{"formula": "reaction HfFCl2(g) → HfFCl(g) + Cl(g)", "xc": "B2GP-PLYP-D3(BJ)//ωB97X-D3(BJ)", "remark": "not checked against measurements", "bond dissociation energy at 0 K [eV]": 5.20}